DFT results

PBEsol run on YTiNO2 in I212121 finished: electron effective mass = 0.75 mₑ